DFT results

When tellurium at the sulfur position (Te_S) (next to 1 Ca and 3 Mo) in Chevrel phase CaMo6S8 (1 of 16 replaced) is calculated with PBEsol (remark: doubtful: the average over energy may be far from the value at the Fermi level itself, and can even change the other way), the density of states within about 0.4 eV of the Fermi level is 0.508 states/eV per atom. When tantalum at the niobium position (Ta_Nb) (15-fold site) in intermetallic Nb4Cu3 [Cmmm] (1 of 16 replaced) is calculated with HSE06, the density of states within about 0.4 eV of the Fermi level is 0.685 states/eV per atom.